Within r²SCAN, a dilute Si solute in α-WB (I4₁/amd, No. 141) is found to have a heat of solution of Si on B's site of 1.63 eV, a heat of solution of Si on B's site at saturation of 2.10 eV and a change of volume by one atom of Si on B's site of 7.5 Å³. BeTe (F4̄3m, No. 216) was studied in r2SCAN+rVV10, where its density equals 5.06 g/cm³ and its cohesive energy equals 3.66 eV/atom. In the lab, BeTe (F-43m) shows a density of 5.09 g/cm³ and a cohesive energy of 661 kJ/mol (heats of formation). the SrAg₉Zn₂ (112) surface (I4₁/amd, No. 141) was studied in GGA-PBEsol, where its surface energy equals 1.03 J/m². the Fe₂Rh₅Si (100) surface (Pbam, No. 55) was studied in r²SCAN, where its work function equals 4.35 eV.